## Ho5Pt2Te2 [Cmce, No. 64], neutral missing platinum atom (V_Pt), Pt-rich
DFT (r2SCAN) results
ΔE_f: 4.1 eV